Computed values

SrTh2H6 [P4/nmm] by derived from the RPA on the volume (on r2SCAN's orbitals) => density (RPA) 7.49 g cm⁻³
LiBa2Ge3 [P6/mmm] by r2SCAN => net magnetization 0.00 μ_B/atom